{"compound": "MgPtGa", "space_group": "P-6m2", "method": "RPA@r2SCAN", "ΔE (vs. I4mm phase) [meV/atom]": -25.93}